First-principles data

the reaction CCH2CHCCCH2CHC* + O* → CCHCH2CCCHCHC* + OH* on Ir(111) by r²SCAN+rVV10//rev-vdW-DF2 (remark: the same calculation in rev-vdW-DF2 missed its lab check) → E$_{a}$ relative to separately adsorbed reactants 1.32 eV
zinc selenide (ZnSe) in F$\bar{4}$3m, cubic, Ca substituting for Zn at the (111) coherent twin boundary, rotational twin, defect charge q = 0 by PBEsol on r²SCAN geometries (remark: not checked against measurements) → segregation energy at the site closest to the fault plane (negative = bound) -0.032 eV, E$_{seg}$ at the most stable site near the fault, negative for binding -0.061 eV
gas-phase reaction [AlCl2(OiPr)]2 → 2 AlCl2(OiPr) by a collision-limit estimate on ωB97M-V//PBE0-D3(BJ) (remark: not checked against measurements) → log10 of the upper limit to the high-pressure-limit rate constant (s⁻¹) at 200 °C -13.2, log10 of the upper limit to the high-pressure-limit rate constant (s⁻¹) at 300 °C -7.2, log10 of the upper limit to the high-pressure-limit rate constant (s⁻¹) at 400 °C -3.1
combined attack of HF and H$_{3}$O⁺ on a SiH$_{2}$(GeH$_{3}$)-GeH$_{3}$ cluster representing SiGe with Si–Ge bond rupture in aqueous medium, 3 additional explicit water molecules, 1 M preassociated etchant, direct pathway without adduct formation by ωB97M-V/SMD//B3LYP-D4 (remark: this method missed its lab check; the change with temperature is unreliable; ωB97M-V's barriers for Ge and SiGe are far above those from measured etch rates) → activation free energy at 80 °C (largest rise from the reactants or any earlier minimum) 135.1 kJ mol⁻¹, log₁₀(k$_{TST}$/s⁻¹) per bond (80 °C, [preassociated etchant] = 1 M) -7.1
SiMe3(NMe2) adsorbed on fluorinated rutile TiO2(110), with 5.2 terminal F and 5.2 bridging F per nm², adsorbed without dissociation, 0.87/nm² by r²SCAN+rVV10 (remark: the gap nearly closes, so it's sensitive to the cell and method; the surface is metastable, as it has a lower form) → surface deformation energy 0.25 eV, E$_{def}$(adsorbate) 0.24 eV, interaction energy between the distorted adsorbate and distorted surface -1.48 eV, nonlocal dispersion component of E$_{ads}$ -0.45 eV
an O vacancy near the interface of Al2O3 on GaN(0001), 2.9 Å into the amorphous Al2O3 from interface 2, the N face, (000-1), of GaN against Al2O3, at a site bonded to 3 Al by TASK (remark: one site in one model; a metastable level in HSE06; includes a wider rearrangement of the stack; a lower structure may be missing; the same calculation in HSE06 missed its lab check) → thermodynamic charge transition level ε(+2/+1) referenced to the GaN valence band maximum 1.45 eV
HfO2 in Pca21, N on O's site next to Ti on Hf's site, in its lowest form at each charge by r²SCAN (remark: not checked against measurements) → lowest of the three principal elastic dipole components, charge +3, Fermi level pinned to the VBM (positive = lattice dilation) -4.4 eV, P$_{2}$ (principal elastic dipole components ordered P$_{1}$ ≤ P$_{2}$ ≤ P$_{3}$, positive = expansive), q = +3, E$_{F}$ = E$_{VBM}$ 0.5 eV, largest eigenvalue of the defect force-dipole tensor at charge +3, with the Fermi level at the valence band edge (positive when the defect expands the lattice) 9.4 eV
sapphire (alumina), Nb dopant on an Al site, chemical potentials referenced to the elemental phases by r²SCAN with HSE06 band edges (remark: not checked against measurements) → defect formation enthalpy with the Fermi energy at midgap 4.04 eV, thermodynamically stable charge state at E$_{F}$ = E$_{VBM}$ + E$_{g}$/2 1 e
Ge in Fd-3m, N on Ge's site at the coherent twin boundary on (111), charge +1 by r²SCAN (VASP) (remark: not checked against measurements) → segregation energy at the site closest to the fault plane (negative = bound) -0.017 eV, E$_{seg}$ at the most stable site near the fault, negative for binding -0.033 eV
splitting of chemisorbed Al(CH$_{3}$)$_{2}$ClF into adsorbed Al(CH$_{3}$)$_{2}$Cl and a fluorine adatom on Al-terminated Al$_{3}$Ta(110) by harmonic transition-state theory on r²SCAN+rVV10//rev-vdW-DF2 (remark: the same calculation in rev-vdW-DF2 missed its lab check on barriers; the barrier may be too low, as DFT didn't follow the whole path) → log10 of the forward rate constant in s⁻¹ at 200 °C 0.4, log10 of the forward rate constant in s⁻¹ at 300 °C 2.5, log10 of the forward rate constant in s⁻¹ at 400 °C 4.0, log10 of the site-normalized backward rate constant in s⁻¹ at unit coverages, 300 °C 4.8
gas-phase dissociation HiPr-fmd → iPr-fmd + H, parent molecule: N,N'-diisopropylformamidine by PBE0-D3(BJ)//ωB97X-D3(BJ) (remark: not checked against measurements) → bond dissociation energy at 0 K 3.95 eV
two-atom system of uncharged C and Zr in free space, unrestricted formalism, lowest electronic state obtained by scalar-relativistic r²SCAN → ⟨S^2⟩ at 1.5 Å separation 0.25
polar orthorhombic ZrO$_{2}$ (space group 29) with cation-site Y at 6.25% and compensating O vacancies on 1.56% of the O sublattice, (111) epitaxial film, +1% biaxial strain, alloy modeled by one Zr$_{30}$Y$_{2}$O$_{63}$ SQS by GGA-PBEsol (remark: not checked against measurements) → ε$_{r}$^S (static, mean) 28.2, static relative permittivity ε$_{r}$ along the film normal at constant strain 27.5, orientationally averaged ε$_{∞}$ 5.41, static relative permittivity ε$_{r}$ along the long axis a at constant strain 23.1, ε$_{b}$ at fixed strain (static) 29.9, low-frequency dielectric constant along [001], the polar axis, at constant strain 31.6
one Ir atom on free-standing monolayer 1H-WS2 with O in place of one S of the upper face by r²SCAN+rVV10 (remark: not checked against measurements) → top-to-bottom penetration barrier (E$_{b}$) from the as-landed adsorbed state 2.99 eV, E$_{b}$(bottom→top) through the sheet, referenced to the landing site 3.52 eV
Ruddlesden–Popper (RP) compound Ba$_{3}$Ti$_{2}$O$_{7}$, (001) film at 0% biaxial strain, space group Fmm2, the ideal Ruddlesden-Popper cell's axes a ≤ b by GGA-PBEsol (remark: not checked against measurements; functionals disagree on how polar it is; the cell is polar, so this may be a frozen ferroelectric's response) → point-charge polarization with formal ionic charges 12.4 μC cm⁻²
4H-silicon carbide in P6$_{3}$mc, hexagonal, Cr dopant on a Si site, Si_k site, net magnetic moment 3 μB when the charge is -1 and 4 μB when it is -2 by DD-r²SCAN (remark: such barriers missed their lab check, and real ones can be far lower) → classical electron capture barrier at charge -1 from the configuration coordinate diagram 0.00 eV, E$_{b}$ (Marcus), electron capture, q = -1 0.00 eV